Calculated properties

A Ba vacancy defect (v_Ba) in BaO9Si4 [P-6c2] was studied in hybrid DFT (HSE06), where its no-phonon line energy for electron trapping by the defect in charge state -1 equals 5.22 eV, its Franck–Condon shift for electron capture at charge -1 equals 1.39 eV, its average phonon energy ⟨ħω⟩ for electron trapping at a defect of charge -1 equals 91 meV, its lower-bound estimate of the Huang–Rhys parameter S for electron trapping in charge state -1 equals 15.2, its classical barrier for nonradiative electron capture in the -1 charge state equals 2.63 eV and its luminescence band maximum for radiative capture of an electron by the defect with charge -1 equals 3.83 eV.

Within r2SCAN with HSE06 band edges, substitutional Cl on the O site (Cl_O) in K6O7Si2 [P21/c] (4e Wyckoff site, (x, y, z) = (0.43, 0.66, 0.63)) is found to have a (+/0) charge transition level above the VBM of 4.09 eV, a (+/0) charge transition level below the CBM of 1.16 eV, a (0/−) charge transition level above the VBM of 4.38 eV and a (0/−) charge transition level below the CBM of 0.87 eV.

Within r2SCAN with HSE06 band edges, N on O's site in wolframite-type InVO4 [P2/c] (site 4g at 0.25 0.12 0.61) is found to have a (3+/2+) charge transition level above the VBM of 0.61 eV, a (3+/2+) charge transition level below the CBM of 2.42 eV, a (2+/+) charge transition level above the VBM of 1.64 eV, a (2+/+) charge transition level below the CBM of 1.39 eV, a (+/−) charge transition level above the VBM of 1.70 eV and a (+/−) charge transition level below the CBM of 1.34 eV.

Within hybrid DFT (HSE06), the (001) surface of BaGe2 [Pnma] (ending in Ba over 2 Ge, from the bulk band edges) is found to have an ionization potential (IP) of 3.07 eV.

Within DD-RSH-CAM, substitutional Ga on the Dy site (Ga_Dy) in C-type dysprosia (Wyckoff site 8a, x = 0, y = 0, z = 0) (remark: 4f levels left out) is found to have a (2+/0) charge transition level above the VBM of 2.06 eV, a (2+/0) charge transition level below the CBM of 4.85 eV, a (0/2−) charge transition level above the VBM of 5.55 eV and a (0/2−) charge transition level below the CBM of 1.36 eV.

Within hybrid DFT (HSE06), a Si vacancy defect (v_Si) in β-silicon nitride [P63/m] is found to have a no-phonon line energy for electron trapping by the defect in charge state -3 of 2.51 eV, a Franck–Condon shift for electron capture at charge -3 of 0.84 eV, an average phonon energy ⟨ħω⟩ for electron trapping at a defect of charge -3 of 96 meV, a lower-bound estimate of the Huang–Rhys parameter S for electron trapping in charge state -3 of 8.8, a classical barrier for nonradiative electron capture in the -3 charge state of 0.83 eV and a luminescence band maximum for radiative capture of an electron by the defect with charge -3 of 1.67 eV.

Within DFT (r2SCAN), the (101) surface of Ca10Si6F [I-42m] (ending in Si over Ca) is found to have an electron work function of 3.31 eV.

Within DFT (r2SCAN), a (010) slab of vanadium(III) sulfide (V2S3) [P-1] (terminated by VS2 over V2S2) is found to have a Δz of surface V (positive away from the slab center) of -0.48 Å and a Δz of surface S (positive away from the slab center) of 0.13 Å.

An electron trapped by its own lattice distortion in silver metagermanate (Ag2GeO3) [P212121] was studied in DFT (r2SCAN) (remark: no self-trapped carrier was found), where its energy gain upon self-trapping equals 0.00 eV.

Within hybrid DFT (HSE06), the complex formed by an interstitial H atom and substitutional Ga on the In site (H_i–Ga_In) in cubic indium(III) oxide is found to have a total magnetic moment in charge state +1 of 0 μ_B.

Within hybrid DFT (HSE06), an In vacancy defect (v_In) in intermetallic MgZrIrIn [F-43m] is found to have a (0/−) charge transition level above the VBM of 0.00 eV, a (0/−) charge transition level below the CBM of 1.10 eV, a (−/2−) charge transition level above the VBM of 0.03 eV, a (−/2−) charge transition level below the CBM of 1.07 eV, a (2−/3−) charge transition level above the VBM of 0.07 eV and a (2−/3−) charge transition level below the CBM of 1.04 eV.

Within DFT (r2SCAN), the (11-23) huntite-type yttrium gallium borate surface [R32] (terminated by O over 2 O, from the bulk band edges) is found to have an electron affinity χ of 1.97 eV.

A (10-12) slab of barium hafnium vanadium oxide (BaHfV2O8) [P-3m1] (terminated by O over O) was studied in DFT (r2SCAN), where its filled surface-state position with respect to the VB maximum equals 0.48 eV, its energy of the lowest unoccupied surface state below the CBM equals 0.13 eV and its directionally averaged tensile surface stress equals 1.0 N/m.

nickel vanadium oxide (NiV3O8) [P1] was studied in r2SCAN+U, where its ΔHf equals -2.15 eV/atom.

Within DFT (r2SCAN), a (112) slab of strontium silicide (Sr5Si3) [I4/mcm] (terminated by half a layer of Sr over Sr) is found to have a Δz of surface Sr (positive away from the slab center) of -0.33 Å.

Within r2SCAN with HSE06 band edges, substitutional Cl on the O site (Cl_O) in FNaO4PY [C2/m] (4i site at (0.24, 0, 0.99), under the growth conditions most favorable for the defect) is found to have a formation energy E_f of the defect with charge +1 for a Fermi level at the top of the valence band of -1.10 eV, a formation energy E_f of the defect with charge 0 for a Fermi level at the top of the valence band of 4.14 eV and a formation energy E_f of the defect with charge -1 for a Fermi level at the top of the valence band of 8.59 eV.

Substitutional Al on the Ti site (Al_Ti) in Ca2O10Si2TiZr [P-1] was studied in r2SCAN with HSE06 band edges, where its (+/0) charge transition level above the VBM equals 0.92 eV, its (+/0) charge transition level below the CBM equals 4.09 eV, its (0/−) charge transition level above the VBM equals 1.31 eV and its (0/−) charge transition level below the CBM equals 3.70 eV.

Within DFT (r2SCAN), Al on Hf's site next to Si on Hf's site in HfZrO4 [Pc] (an ordered alloy) is found to have a (0/−) charge transition level above the VBM of 0.35 eV.

Within DFT (r2SCAN), a neutral Al vacancy defect (v_Al) in intermetallic Co2Al9 [P21/c] (2a position, fractional coordinates 0, 0, 0, aluminum-rich environment) is found to have a ΔEf without atomic relaxation of 1.94 eV and a change in total magnetic moment of 0.0 μ_B.

Within DFT (r2SCAN), the complex formed by a substitutional P impurity and a substitutional C impurity (P_Si–C_Si) in c-silicon is found to have a relative energy of the most stable configuration found at 3.85 Å separation (q = +1, closest pair set to zero) of -0.66 eV, a relative energy of the most stable configuration found at 4.52 Å separation (q = +1, closest pair set to zero) of -0.74 eV and a relative energy of the most stable configuration found at 5.45 Å separation (q = +1, closest pair set to zero) of -0.71 eV.

Within r2SCAN with HSE06 band edges, interstitial Ge in Ca4GeP4 [P42/nmc] (remark: further charges may be stable) is found to have a number of unpaired electrons in the +4 charge state of 0.00, a number of unpaired electrons in the +3 charge state of 1 and a number of unpaired electrons in the +2 charge state of 0.00.

The (10-10) surface of TmMgGa [P-62m] (ending in Mg over TmMgGa) was studied in DFT (r2SCAN), where its electron work function equals 3.39 eV.

Interstitial Li in K8At5Br3 [R-3m] (in the growth that favours it most) was studied in r2SCAN+rVV10 with HSE06 band edges, where its formation energy for EF in the middle of the band gap equals -0.78 eV.

Within r2SCAN+rVV10 with HSE06 band edges, Te on Zn's site in CdZn2Te3 [Cc] (site 4a at 0.0 0.42 0.0, in the growth that favours it most) is found to have a formation energy for EF in the middle of the band gap of 1.92 eV.